Simulation summary

crystal & space group & case & functional & result \\
\hline
Cd3S2Se & P63mc & at 2 GPa & r²SCAN & optical transition energy (median) 6.003 eV \\
Mg2MoO5 & Cmcm & at 15 GPa & GGA-PBEsol & optical transition energy (median) 4.915 eV \\
monoclinic As3 Ga6 P2 Sb1 & Cm & uniaxial ε_[001] = +3%, ε$_{⊥}$ = 0 & r²SCAN & optical transition energy (median) 3.302 eV; energy difference ΔE with respect to the unstrained lattice 8.768 meV/atom; tension-positive uniaxial stress 4.102 GPa \\
CClN & I4mm & at 2 GPa & r2SCAN+D3(BJ) & optical transition energy (median) 8.998 eV \\
alpha-Mg$_{2}$C$_{3}$ & - & at 3 GPa & r2SCAN+rVV10 & optical transition energy (median) 5.151 eV \\
rhombohedral AgBiSe$_{2}$ & R$\bar{3}$m & at 6 GPa & MN12-L & optical transition energy (median) 2.666 eV \\
tetragonal Al1 O6 Sr2 Ta1 & P4/mmm & P4/mmm ordered phase, 67% dissimilar pairs & HSE & optical transition energy (median) 11.13 eV; E − E(Fm$\bar{3}$m ordering) 49.44 meV/atom \\
high-pressure clinoenstatite (MgSiO3) & C2/c & +2% biaxial strain in the (100) plane & GGA-PBEsol & optical transition energy (median) 11.98 eV; energy difference ΔE with respect to the unstrained lattice 4.899 meV/atom; mean biaxial stress (tension positive) 3.766 GPa \\